magnesium beryllium oxide (MgBe₃O₄) (space group Cm), (010) surface plane, 7.1 Å thick film / DFT-r2SCAN (remark: doubtful: it includes the strain energy of another functional's geometry) / surface energy 1.02 J/m²
(110) CsCl-type MgRh surface, 6.5 Å thick film / DFT-PBEsol / surface energy 1.80 J/m²
AlN (space group F-43m), (110) surface, 7.8 Å film / DFT-PBE / surface energy 2.22 J/m²
(10-10) Hg₃Zn₂CdS₃Se₃ surface (space group P31m), 12.4 Å thick film / DFT (LDA) (remark: doubtful: it includes the strain energy of another functional's geometry) / surface energy 0.45 J/m²
gray antimony (Sb), (0001) surface plane, 11.0 Å thick film / WC (remark: doubtful: it includes the strain energy of another functional's geometry) / surface energy 0.28 J/m²
aluminum gallium arsenide (AlGa₅As₆) (space group Cm), (010) surface plane, 12.2 Å thick film / PET-OMat-S (machine-learned potential) / surface energy 0.55 J/m²
(001) K2NiF4-type Sr₂CrO₄ surface, 18.8 Å thick film / PBEsol+U (remark: doubtful: it includes the strain energy of another functional's geometry) / surface energy 0.73 J/m²
Ni-Cu-Al compound NiCuAl₂ (space group Cm), (010) surface plane, 8.7 Å thick film / DFT-PBE / surface energy 1.68 J/m²
rutile (titanium dioxide), (110) surface plane, 9.7 Å thick film / DFT-PBEsol / surface energy 0.85 J/m² [experiment: TiO2 (rutile, P42/mnm): mean surface energy = 2.2 J/m² (calorimetry)]
molybdenum germanide (MoGe) (space group P6/mmm), (10-10) surface plane, 6.2 Å thick film / DFT (LDA) (remark: doubtful: it includes the strain energy of another functional's geometry) / surface energy 2.12 J/m²
tantalum platinum silicide (TaPtSi₂) (space group Pmn2₁), (100) surface plane, 3.5 Å thick film / PET-OMat-S (machine-learned potential) / surface energy 1.42 J/m²
LiHg3 (space group P63/mmc), (0001) surface, 9.4 Å film / SevenNet-l3i5 (machine-learned potential) / surface energy 0.17 J/m²
magnesium zinc oxide (MgZn₂O₃) (space group C2/m), (100) surface plane, 13.4 Å thick film / DFT (LDA) / surface energy 2.06 J/m²
(110) rock-salt rubidium bromide surface (space group Fm-3m), 12.1 Å thick film / DFT (LDA) / surface energy 0.34 J/m²
tungsten molybdenum silicide (WMoSi₄) (space group Cmmm), (100) surface plane, 9.1 Å thick film / DFT-PBE / surface energy 2.22 J/m²
(010) TaNbAsP surface (space group Imm2), 5.1 Å thick film / PET-MAD-S 1.6 (machine-learned potential) / surface energy 2.67 J/m²